HSE06 gives Sc2Zr3Zn2 (R3m) (remark: doubtful: the average over energy may be far from the value at the Fermi level itself, and can even change the other way) a N(E) within ~0.2 eV of E_F of 0.342 states/eV per atom. r2SCAN gives a (11-20) slab of YZrB₄ (No. 191) (9.6-Å-thick slab) a N(E) within ~0.2 eV of E_F of 0.332 states/eV per atom. PBEsol gives a (010) slab of WMoIrAg (No. 25) (6.7-Å-thick slab) a N(E) within ~0.2 eV of E_F of 0.731 states/eV per atom. r2SCAN+SOC predicts that a (10-10) slab of BaPt₂In (No. 194) (8.0-Å-thick slab) (remark: doubtful) has a N(E) within ~0.2 eV of E_F of 0.570 states/eV per atom. PBEsol gives a (100) slab of trinickel boride (Ni₃B) (No. 82) (8.3-Å-thick slab) a N(E) within ~0.2 eV of E_F of 0.879 states/eV per atom. r2SCAN gives a (100) slab of Mg₂ScSn₃ (film thickness ca. 9 Å, Miller indices {110} in the underlying tetragonal lattice, Cd substitution at the outermost Mg positions) (remark: doubtful) a N(E) within ~0.2 eV of E_F of 0.577 states/eV per atom. LDA gives the (110) surface of InGaAsSb (P4mm) (13.4 Å film) a N(E) within ~0.2 eV of E_F of 0.382 states/eV per atom. TM gives a (001) slab of MoAl (No. 227) (6.2-Å-thick slab) a N(E) within ~0.2 eV of E_F of 0.615 states/eV per atom. PBEsol gives MgAg₄Al₂ (No. 166) a N(E) within ~0.2 eV of E_F of 0.265 states/eV per atom, a Hill shear modulus of 26.82 GPa, a polycrystalline Young's modulus (Hill) of 71.93 GPa, an elastic stiffness c11 of 163.5 GPa, an elastic stiffness c12 of 71.40 GPa and an elastic stiffness c13 of 59.30 GPa. r2SCAN predicts that the (001) surface of V11Pt (Immm) (6.2 Å film) has a N(E) within ~0.2 eV of E_F of 1.404 states/eV per atom. optB86b-vdW gives VNi (No. 123) a N(E) within ~0.2 eV of E_F of 0.924 states/eV per atom and a mean Fermi velocity ⟨v_F⟩ of 3.649 10⁵ m/s. HSEsol predicts that a (100) slab of SrAg₅In (No. 119) (3.6-Å-thick slab) (remark: doubtful) has a N(E) within ~0.2 eV of E_F of 0.367 states/eV per atom. r2SCAN predicts that a (110) slab of RhPt₄Al₅ (No. 83) (4.8-Å-thick slab) has a N(E) within ~0.2 eV of E_F of 0.454 states/eV per atom. BEEF-vdW predicts that hafnium monoboride (HfB) (No. 63) has a N(E) within ~0.2 eV of E_F of 0.511 states/eV per atom and a mean Fermi velocity ⟨v_F⟩ of 4.365 10⁵ m/s. PBEsol gives a (010) slab of Hf₂Mo₃Si₄ (No. 14) (6.7-Å-thick slab) a N(E) within ~0.2 eV of E_F of 0.560 states/eV per atom. HISS gives a (100) slab of ScAl₂Si (No. 119) (9.7-Å-thick slab) a N(E) within ~0.2 eV of E_F of 0.346 states/eV per atom. v2-sregTM predicts that a (100) slab of SrAu₂AgGe (No. 44) (8.8-Å-thick slab) has a N(E) within ~0.2 eV of E_F of 0.420 states/eV per atom. PBEsol predicts that the (10-10) surface of Co3Ni (P63/mmc) (8.5 Å film) has a N(E) within ~0.2 eV of E_F of 0.840 states/eV per atom, a spin polarization near E_F of -60.62 % and a maximum local spin moment of 1.854 μ_B. r2SCAN+rVV10 predicts that a (100) slab of Ni₄Cu₃Zn (No. 139) (9.9-Å-thick slab) (remark: doubtful) has a N(E) within ~0.2 eV of E_F of 1.319 states/eV per atom. HSE06 gives a (100) slab of Ti₇Nb₃ (No. 12) (13.0-Å-thick slab) a N(E) within ~0.2 eV of E_F of 1.054 states/eV per atom. r2SCAN+SOC predicts that HfZrAs₂S₂ (No. 44) has a N(E) within ~0.2 eV of E_F of 0.167 states/eV per atom. HSE12s predicts that a (11-20) slab of BaPdZn₂ (No. 160) (8.8-Å-thick slab) has a N(E) within ~0.2 eV of E_F of 0.530 states/eV per atom. r2SCAN+D3(BJ)-ATM+SOC gives a sheet of ZrTe2 (R-3m) (4 layers) a N(E) within ~0.2 eV of E_F of 0.239 states/eV per atom. r2SCAN gives a (100) slab of Zr₂WGe₂ (No. 127) (10.2-Å-thick slab) a N(E) within ~0.2 eV of E_F of 0.714 states/eV per atom.